First-principles data

Task: estimate the r2SCAN+rVV10 result for a parallel-plate capacitor of wurtzite-type ZnO(0001) with both Pt(111) plates grounded (8-cation-plane slab, fcc Pt epitaxially strained to the slab, atomically abrupt contacts, no domain walls) (remark: not checked against measurements; carriers spilled into the film in r2SCAN+rVV10, so barriers and fields reflect a pinned band edge, not the interface).
Answer: zero-field surface-normal polarization of the local structure at mid-thickness (layered hexagonal P6₃/mmc phase taken as P = 0) 86.8 μC/cm2 and electric flux density D at mid-thickness of the film 88.3 μC/cm2

Q: What does LAK on r2SCAN geometries give for a Ga atom (bonded to 5 O; 3.98 Å from the defect) at interstitial H (charge -1; as a hydroxyl; nearest metals Ga at 2.4 Å, Ga at 2.4 Å, Zn at 2.9 Å, Ga at 2.9 Å and Ga at 3.3 Å) in amorphous Ga-Zn-O with Ga:Zn = 5:1 (remark: such values missed their lab check; a learned potential made the glass; metals trap two of the electrons, and in HSE06 such forms are almost never as stable as charge +1)?
A: The quadrupole interaction constant C_Q of the ⁷¹Ga nucleus is -17.2 MHz.

Task: estimate the HSE06 (partly with r2SCAN force constants) + T-matrix and Boltzmann transport result for a cobalt-for-silicon substitution in 4H-SiC in No. 186 (4H polytype, hexagonal silicon site, q = -2, 3 unpaired spins, without phonon-carrier scattering, orientation-averaged) (remark: the same calculation in r2SCAN missed its lab check on dopants that give free carriers; the defect's scattering is probably a little low; leaves out scattering by the defect's spin or reorientation; from a small supercell, whose images affect the defect strongly).
Answer: critical defect concentration for a 10% drop in κL at 300 K 3.7e+18 per cm³ and critical defect concentration for a 50% drop in κL at 300 K 8.4e+19 per cm³

Q: What does scalar-relativistic r2SCAN give for the H + Sb system (two neutral atoms in free space) (CM-frame energies, classical scattering off the repulsive wall of the lowest electronic state found) (remark: not checked against measurements)?
A: The diffusion cross section at 100 eV is 1.18 Å², the diffusion cross section at 300 eV is 0.550 Å², the diffusion cross section at 1000 eV is 0.204 Å² and the diffusion cross section at 3000 eV is 0.0654 Å².

Task: estimate the RPBE//rev-vdW-DF2 result for the SiI₃N(CH₃)₂ adsorbate on the Si termination of TiSi(210) (axis convention b < c < a) (remark: the same calculation in rev-vdW-DF2 missed its lab check).
Answer: binding energy to the surface (negative if bound) 0.09 eV and formation energy with gas-phase CH₄, NH₃, SiH₄, HI and H₂ molecules as reference 0.30 eV

Task: estimate the PBE0-D3(BJ)/SMD//B3LYP-D4 with no outer waters result for the aqueous conversion of [NbO(HPO4)(OH)2(H2O)]⁻ (distorted octahedral, singlet, ligand bound by 2 phosphoryl O, protonated at phosphoryl O) to [NbO(H2PO4)(OH)3(H2O)]⁻ (octahedral, singlet, ligand bound by 1 phosphoryl O, protonated at phosphoryl O ×2) (balanced by liquid water; ligand, in any protonation state: phosphate) (remark: not checked against measurements).
Answer: standard Gibbs energy difference (products − reactants) at 25 °C 19.8 kJ mol⁻¹

Task: estimate the HSE06 result for Pca2₁ Hf₀.₅Zr₀.₅O₂ with 6.25% Ta on cation sites and 3.12% N on anion sites (cell and ions relaxed to zero stress, single Hf₁₅Zr₁₅Ta₂O₆₂N₂ SQS cell, single-domain state, 1 along the long axis, 3 along P measured from the fluorite phase) (remark: not checked against measurements).
Answer: piezoelectric tensor component d33 -1.3 pm/V, piezoelectric tensor component d31 -4.8 pm/V, piezoelectric tensor component d32 -1.9 pm/V, piezoelectric tensor component d15 -4.5 pm/V, piezoelectric tensor component d24 6.5 pm/V and film piezoelectric modulus d33,f under substrate clamping, along c -3.14 pm/V

Task: estimate the ωB97M-V without VV10//ωB97X-D3(BJ) result for gaseous GeClBr (name: bromochlorogermylene).
Answer: dipole moment 2.12 D